First-principles data

Calculations on SnHgAg$_2$ (space group F$\bar{4}$3m) with PBE+D3(BJ) yield a ΔH$_f$ of 0.13 eV/atom.